Calculated properties

- Sr2Nb2O7 (Cmc21): PBE (remark: doubtful: it includes the strain energy of another functional's geometry) formation energy from the elements -2.95 eV per atom